Computed values

monoclinic CdHgSSe (Cm) was studied in r²SCAN, where its energy of mixing from Hg2SSe and Cd2SSe in the R3m structure equals 6.939 meV/atom.